rev-vdW-DF2//r2SCAN+rVV10 gives dicarbonyl(cyclopentadienyl)(ethyl)ruthenium adsorbed on a full inhibitor layer of acetic acid (bound by AcOH + OH* → C2H3O2* + H2O; 3.4 per nm²), less one molecule per cell, on non-crystalline SiO2 with 4.1 surface OH groups per square nanometer (surface cell area 1.45 nm²) (remark: not checked against measurements; one patch of a glass that a learned potential made; the slab has a lower form) an E_ads of the molecule (negative = bound) of -0.62 eV. rev-vdW-DF2//r2SCAN+rVV10 predicts that Mo(CO)6 adsorbed on a full inhibitor layer of methanethiol (bound by MeSH → CH3S* + ½ H2; 6.2 per nm²) on clean TiN(100) (surface cell area 1.78 nm²) (remark: not checked against measurements) has an E_ads of the molecule (negative = bound) of -0.33 eV. rev-vdW-DF2//r2SCAN+rVV10 predicts that (cyclopentadienyl)tris(dimethylamido)hafnium adsorbed on a full inhibitor layer of hexanethiol (bound by HexSH → C6H13S* + ½ H2; 6.1 per nm²) on bare W(110) (1.48 nm² cell) (remark: not checked against measurements) has an E_ads of the molecule (negative = bound) of -0.50 eV. optB88-vdW//r2SCAN+rVV10 predicts that MoCl5 adsorbed on a full inhibitor layer of (dimethylamino)trimethylsilane (bound by SiMe3(NMe2) + H* → SiC3H9* + C2H7N; 2.3 per nm²), less one molecule per cell, on rutile SnO2(110) terminated by 4.7 terminal and 4.7 bridging OH groups per nm² (surface cell area 1.29 nm²) (remark: not checked against measurements; sensitive to the slab's thickness) has an E_ads of the molecule (negative = bound) of -1.45 eV. r2SCAN+rVV10 gives tris(acetylacetonato)rhodium adsorbed on a full inhibitor layer of aniline (bound by aniline → C6H6N* + ½ H2; 1.9 per nm²) on Ru(0001) (clean surface) (surface cell area 1.57 nm²) (remark: not checked against measurements) an E_ads of the molecule (negative = bound) of -1.03 eV. r2SCAN+rVV10 gives H2 adsorbed on a full inhibitor layer of benzenethiol (bound by PhSH → C6H5S* + ½ H2; 2.0 per nm²) on Mo(110) (clean surface) (surface cell area 1.54 nm²) (remark: this method missed its lab check on layers' densities and losses; includes a rearrangement of the surface) an E_ads of the molecule (negative = bound) of -0.28 eV. ωB97M-V//r2SCAN+rVV10 predicts that H2O adsorbed on a full inhibitor layer of butyl(dimethylamino)dimethylsilane (bound by SiMe2(nBu)(NMe2) + H* → SiC6H15* + C2H7N; 2.5 per nm²) on non-crystalline HfO2 with 6.7 surface OH groups per square nanometer (surface cell area 1.19 nm²) (remark: r2SCAN+rVV10 missed its lab check on layers' densities and losses; one patch of a glass that a learned potential made) has an E_ads of the molecule (negative = bound) of -1.05 eV. r2SCAN+rVV10 gives MoO2Cl2 adsorbed on a full inhibitor layer of butanethiol (bound by BuSH → C4H9S* + H*; 3.6 per nm²), less one molecule per cell, on bare CoSi2(111), ending in a Si-Co-Si trilayer (1.10 nm² cell) (remark: not checked against measurements) an E_ads of the molecule (negative = bound) of -2.44 eV. r2SCAN+rVV10 predicts that tricarbonyl(1,3-cyclohexadiene)ruthenium adsorbed on clean distorted cubic-phase TaN(100) (surface cell area 1.54 nm²) (remark: not checked against measurements; a structure isn't fully relaxed; the ideal slab's distortion is peculiar to this cell) has an E_ads of the molecule (negative = bound) of -3.29 eV. rev-vdW-DF2//r2SCAN+rVV10 gives bis(acetylacetonato)dicarbonylruthenium adsorbed on amorphous Si3N4 with 4.3 NH2 and 4.3 NH per nm² (2.33 nm² cell) (remark: not checked against measurements; one patch of a glass that a learned potential made; the slab has a lower form) an E_ads of the molecule (negative = bound) of -0.86 eV. ωB97M-V//r2SCAN+rVV10 predicts that MoO2Cl2 adsorbed on a full inhibitor layer of acetic acid (bound by AcOH + OH* → C2H3O2* + H2O; 5.4 per nm²) on non-crystalline Al2O3 with 7.2 surface OH groups per square nanometer (surface cell area 1.11 nm²) (remark: not checked against measurements; one patch of a glass that a learned potential made; the reference layer relaxed to a lower form; the slab has a lower form) has an E_ads of the molecule (negative = bound) of -1.00 eV. HSE06-D3(BJ)//r2SCAN+rVV10 predicts that H2 adsorbed on a full inhibitor layer of butylphosphonic acid (bound by BuPO3H2 + OH* → PC4H10O3* + H2O; 3.4 per nm²) on amorphous MoO3 with 4.1 OH per nm² (a model of molybdenum's native oxide) (1.46 nm² cell) (remark: r2SCAN+rVV10 missed its lab check on layers' densities and losses; one patch of a glass that a learned potential made; the reference surface relaxed to a lower form) has an E_ads of the molecule (negative = bound) of -0.09 eV. RPBE//r2SCAN+rVV10 gives bis(1-dimethylamino-2-propoxo)copper adsorbed on Cu(111) (clean surface) (surface cell area 1.48 nm²) (remark: not checked against measurements; a lower, reacted state exists) an E_ads of the molecule (negative = bound) of 0.23 eV. r2SCAN+rVV10 predicts that H2 adsorbed on wurtzite CoO(0001) with 5.7 bridging OH per nm² (a model of cobalt's native oxide), carrying the product of Ru(tmm)(CO)3 → C7H5O3Ru* + H* (by C-H scission, and then H2O leaves to the gas, taking the surface's OH with it) (surface cell area 1.40 nm²) (remark: not checked against measurements; the precursor's own reaction is doubtful) has an E_ads of the molecule (negative = bound) of -0.29 eV. rev-vdW-DF2//r2SCAN+rVV10 gives bis(ethylbenzene)molybdenum adsorbed on amorphous Si2N2O surface model with NH2, OH and NH groups at respective areal densities of 1.7, 3.4 and 3.4 nm⁻² (surface cell area 1.18 nm²) (remark: not checked against measurements; one patch of a glass that a learned potential made; the slab has a lower form) an E_ads of the molecule (negative = bound) of -0.80 eV. rev-vdW-DF2//r2SCAN+rVV10 gives bis(ethylcyclopentadienyl)ruthenium adsorbed on clean NiAl(110) (surface cell area 0.92 nm²) (remark: not checked against measurements; crowded by its periodic images) an E_ads of the molecule (negative = bound) of -0.86 eV. optB88-vdW//r2SCAN+rVV10 gives tetrakis(ethylmethylamido)hafnium adsorbed on (NH2 + H)/Si(100)-(2×1) (1 NH2 and 1 H per dimer, all NH2 on the same side of the row) (surface cell area 1.18 nm²) (remark: not checked against measurements; crowded by its periodic images) an E_ads of the molecule (negative = bound) of -1.21 eV. r2SCAN+rVV10 gives H2 adsorbed on Cu2O(100) with 5.6 bridging OH per nm² (a model of copper's native oxide), carrying the product of O-H* + RuCpEt(CO)2 → O-RuEt(CO)2* + CpH (surface cell area 1.43 nm²) (remark: not checked against measurements; the precursor's own reaction is doubtful) an E_ads of the molecule (negative = bound) of -0.09 eV. HSE06-D3(BJ)//r2SCAN+rVV10 predicts that MoOCl4 adsorbed on hexagonal-phase La2O3(0001) hydroxylated to 10.0 OH groups/nm² (surface cell area 1.20 nm²) (remark: not checked against measurements; includes a surface proton's move; the adsorbed molecule has a nearly broken bond; the slab has a lower form; the surface has many forms, and lower ones may exist) has an E_ads of the molecule (negative = bound) of -3.79 eV. optB88-vdW//r2SCAN+rVV10 gives MoCl5 adsorbed on Si0.5Ge0.5(100)-(2×1), with one H on each dimer atom (1.22 nm² cell) (remark: not checked against measurements; one random arrangement of the alloy) an E_ads of the molecule (negative = bound) of -0.99 eV. rev-vdW-DF2//r2SCAN+rVV10 predicts that tricarbonyl(trimethylenemethane)ruthenium adsorbed on a full inhibitor layer of butylphosphonic acid (bound by BuPO3H2 + OH* → PC4H10O3* + H2O; 3.8 per nm²), less one molecule per cell, on model ruthenium native oxide, disordered RuO2 on Ru(0001), OH density 3.8 per nm² (surface cell area 1.57 nm²) (remark: not checked against measurements; its electronic state is in doubt; one patch of a glass that a learned potential made; the reference layer relaxed to a lower form) has an E_ads of the molecule (negative = bound) of -0.51 eV.